a-InGaZnO₄ at a low density of 5.53 g/cm³, O atom (bonded to 1 In and 3 Zn; 2.46 Å from the defect) at an O vacancy holding one H (charge +1; as H on metal; the missing O was bonded to 1 Ga and 2 Zn; nearest metals Ga at 1.7 Å, Zn at 1.8 Å, Zn at 2.4 Å, Zn at 3.3 Å and Zn at 3.4 Å) | DFT-r2SCAN (remark: such values missed their lab check; a learned potential made the glass) | ¹⁷O C_Q: -3.33 MHz | η_Q: 0.60
the gas-phase dissociation MoCl⁻ → Mo + Cl⁻ | ωB97M-V//ωB97X-D3(BJ) (remark: not checked against measurements; a ground state's spin is unsure) | D(0 K): 1.38 eV
β-Si3N4(0001) with 6.0 NH2 and 6.0 NH per nm², reaction N-InMe2* + NH3 + NH3 → N-InMe(NH2)* + CH4 + NH3 (co-reactant's ligand exchange; following N-H* + InMe3 → N-InMe2* + CH4; the grafted In is bonded to one N and two NH2 of the surface), 1.50 nm² cell | r2SCAN+rVV10 | formed In-N bond length in the final state (FS): 2.14 Å
substrate-free HfO₂ film with a thickness of 6 cation layers, cut parallel to the (001) plane of the polar Pca21 crystal, polar axis c, 1×2 cell, with 2 × (OH⁻ added on the positive face and H⁺ added on the negative face), doped with 1 Al for Hf and 1 interstitial H per 52 Å² cell, dopants in the middle layers | PBEsol on r2SCAN+rVV10 geometries (remark: not checked against measurements) | Al doping energy ΔE with uptake of corundum Al2O3 and H₂O and release of m-HfO₂: 0.516 eV per Al
wurtzite CoO(0001) with 5.7 bridging OH per nm² (a model of cobalt's native oxide), reaction OH* + AcOH → OAc* + H2O (AcOH = acetic acid), 1.40 nm² cell, gas at 10 Pa | transition-state theory on r2SCAN+rVV10 (remark: not checked against measurements; an upper limit; with estimated vibrations) | Arrhenius activation energy for desorption of the gaseous product at 250 °C: 0.33 eV | lg(A/s⁻¹), desorption of the gaseous product, T = 250 °C: 15.7 | log10 k_des (k_des in s⁻¹) for the gaseous product at 250 °C: 12.6
one Cu atom inserted into a silicon-rich a-SiN:H network containing 13% hydrogen, q = -1, E_F = E_g/2 above the VBM, average of the lowest-energy sites of all cells | PBEsol on r2SCAN geometries (remark: not checked against measurements; the glass is a bond-switching model; the guest binds to a flaw of the glass in some cells) | insertion energy relative to bulk Cu: 1.87 eV | solution energy with a gas-phase Cu atom as reference: -2.21 eV
bilayer of MoSSe (Se-Mo-S from the bottom) on MoSe2 in AbA AcA stacking, stacking listed bottom to top, anions in uppercase, layers strained to a common in-plane lattice constant | HSE06-D3(BJ) on r2SCAN+rVV10 geometries (remark: not checked against measurements) | electrostatic potential jump from the vacuum below to the vacuum above: -769.1 mV
(100)-(2×1) Si₀.₅Ge₀.₅ with one Cl on each dimer atom, etch step (*Si)2GeCl2 + Cl2(g) → (*Si)GeCl3 + *SiCl (Cl2 breaking the Ge-Si back bond; once the site has reacted with 1 Cl2), one Ge at the site coordinated before the step to Cl at 2.14 and 2.24 Å and Si at 2.37 and 2.46 Å, 1.22 nm² simulation cell | HSE06-D3(BJ)//r2SCAN+rVV10 with a ωB97M-V cluster correction (remark: not checked against measurements; includes the strain of a crowded layer; one random arrangement of the alloy) | ΔE_ads before reaction (negative if bound): -0.22 eV | ΔE_rxn (separated reactants → product): -2.51 eV
c-In₂O₃, P-for-In substitution, charge +2, C2 symmetry, local vibrational mode: the 3rd highest of 4 | DFT-r2SCAN (remark: its lab check passed, but had no case like this) | harmonic vibrational frequency: 874 1/cm
CH₃N* → CH₃* + N* on the Si-terminated C54-TiSi₂(111) surface | harmonic transition-state theory on rev-vdW-DF2 (remark: this method missed its lab check on barriers) | log10 of the forward rate constant in s⁻¹ at 200 °C: -1.7 | log10 of the forward rate constant in s⁻¹ at 300 °C: 1.0 | log10 of the forward rate constant in s⁻¹ at 400 °C: 3.0
monoclinic ZrO₂ (space group P2₁/c, #14), Mo in an interstitial position | DD-RSH-CAM (remark: a lower state may be missing; this method missed its lab check on levels) | zero-phonon transition energy for hole capture by the q = +2 defect: 3.49 eV | relaxation energy for hole capture in charge state +2: 1.47 eV | average phonon energy for hole capture in charge state +2: 49 meV | classical activation energy for non-radiative capture of a hole by the defect with charge +2: 0.70 eV | emission maximum assuming radiative hole capture by a center of charge +2: 2.02 eV | emission FWHM at 300 K for hole capture in charge state +2: 0.73 eV
ZrO₂:Ti (Pca2₁, Ti on 6.25% of cation sites), film orientation (001), +1% biaxial strain, Zr₃₀Ti₂O₆₄ simulation cell, one quasi-random structure | DFT-r2SCAN (remark: not checked against measurements) | a lattice parameter: 5.341 Å | lattice constant b: 5.103 Å | c: 5.060 Å